Computed values

KMo$_{3}$Se$_{3}$ [P6$_{3}$/m], (31-40)-oriented surface | r2SCAN | surface energy: 0.24 J/m2
PbSe3 [P21/m] | r2SCAN+rVV10 | shear modulus: 11 GPa | Young's modulus: 28 GPa
Sc$_{4}$Zr$_{3}$O$_{12}$ (scandium zirconate) [P-1] | r2SCAN+rVV10 | volume: 11.7 Å³/atom
Mg5Al2 [Ibam], (112) surface | r2SCAN | work function: 3.91 eV
Pr$_{2}$SiP [Cmcm] | r2SCAN | bulk modulus: 77 GPa
chalcopyrite magnesium germanium phosphide | r2SCAN | density: 2.99 g/cm³ | energy above competing phases: 4 meV/atom | cohesive energy: 3.49 eV/atom; vs experiment: MgGeP2 (sphalerite, F-43m): density = 2.92 g/cm³ (298 K, X-ray)
HfSn$_{2}$ [P6$_{2}$22], (11-21)-oriented surface | r2SCAN (remark: on (11−21), with the saddle 0.48 eV below the gas) | barrier to splitting gaseous H2O in r2SCAN: 0.00 eV
Ta$_{3}$W$_{5}$ [Im-3m], interstitial carbon (C$_{i}$) | r2SCAN | binding energy of one added C atom: -0.46 eV | volume that one added C atom takes up: 8.6 Å³ | change of the cell's net moment with one C atom added: 0.00 μB
Cu$_{2}$GeTeSe$_{2}$ [Imm2] | r2SCAN+rVV10 | energy of formation: -0.22 eV/atom
Sr$_{3}$Ga$_{2}$O$_{6}$ [P1], (10-1)-oriented surface | r2SCAN+rVV10 | surface energy: 1.20 J/m2
Lu3Th [P63/mmc] | r2SCAN | bulk modulus: 48 GPa
SrAl5 [P6/mmm] | r2SCAN | volume: 20.6 Å³/atom
B2 YRh [Pm-3m], dilute Sc solute | r2SCAN | heat of solution of Sc on Y's site: -1.32 eV | heat of solution of Sc on Y's site at saturation: 0.25 eV | change of volume by one atom of Sc on Y's site: -6.7 Å³ | binding energy of Sc on Y's site with a vacancy: -0.05 eV
chalcostibite CuSbS2 [Pnma], (015) surface | r2SCAN+rVV10 | surface energy: 0.45 J/m2
CaMn$_{4}$O$_{8}$ [P-1] | r2SCAN | density: 3.95 g/cm³ | energy above competing phases: 44 meV/atom | cohesive energy: 5.15 eV/atom
Ti$_{3}$Rh$_{2}$ [P4/mmm] | r2SCAN, from the Fermi surface | mean plasma frequency: 4.07 eV
In$_{2}$Te$_{3}$ (diindium tritelluride) [Imm2] | r2SCAN+rVV10 | density: 5.65 g/cm³ | energy above competing phases: 9 meV/atom | cohesive energy: 2.97 eV/atom; vs experiment: In2Te3 (F-43m): density = 5.78 g/cm³ (300 K), cohesive energy = 2.72 eV per atom (heats of formation)
Mg$_{4}$O$_{3}$(OH)$_{2}$ [P-3m1] | the RPA on parting layers (on PBEsol's orbitals, with r2SCAN+rVV10's spacing and relaxation) | exfoliation energy by the RPA: 19.3 meV/Å²
KMnP$_{3}$O$_{9}$ [P-6c2] | r2SCAN+U | energy of formation: -2.48 eV/atom
SrZr$_{2}$O$_{5}$ [Pnma] | HSE06 | complexity factor of the electrons in HSE06: 0.9 | electron mass in HSE06, in the lightest direction: 0.77 mₑ | electron mass in HSE06, in the heaviest direction: 1.37 mₑ | least vertical distance from the electrons' band to the next, near its edge, in HSE06: 0.00 eV | assured complexity factor of the electrons in HSE06: 0.9 | assured density-of-states mass of the electrons in HSE06: 0.91 mₑ
Ir$_{7}$Sn [Fm-3m] | r2SCAN | net moment: 0.00 μB/atom
ordered InAs$_{0.875}$P$_{0.125}$ [F-43m], (110)-oriented surface | RPBE (remark: relaxed again to a volume 9% larger than its try's) | adsorption energy of C by RPBE: 4.06 eV
LiCu$_{2}$O$_{2}$ [Pnma], (010)-oriented surface | RPBE (remark: relaxed again to a volume 9% larger than its try's) | adsorption energy of CH3 by RPBE: 0.40 eV
Ga$_{2}$TeSe$_{2}$ [I4$_{1}$md] | r2SCAN+rVV10 | energy of formation: -0.60 eV/atom
Cs3TlBi2 [Ibam] | r2SCAN+rVV10 | energy of formation: -0.45 eV/atom
PbDy2Te4 [Pnma] | HSE06 (remark: 4f levels left out) | calculated least direct gap: 1.68 eV | calculated band gap with spin-orbit coupling: 1.20 eV
Mo$_{2}$Ga$_{2}$C [P6$_{3}$/mmc] | PBEsol | energy of formation: -0.20 eV/atom
Ag$_{6}$SiO$_{4}$(SeO$_{4}$) [I4$_{1}$/amd] | r2SCAN | volume: 14.0 Å³/atom
chalcopyrite Ga$_{0.5}$Al$_{0.5}$As [I-42d] | DD-r2SCANH with spin-orbit coupling | excess of the least direct gap over the band gap by DD-r2SCANH: 0.00 eV
MnRhAs [P-62m] | r2SCAN | shear modulus: 53 GPa | Young's modulus: 142 GPa
Ni2Si3 [P63/mmc], compare: mixture | RPBE | band gap in RPBE: 0.00 eV
RbAlI$_{3}$ [P2$_{1}$/c] | an optimally tuned hybrid with spin-orbit coupling | calculated band gap: 4.96 eV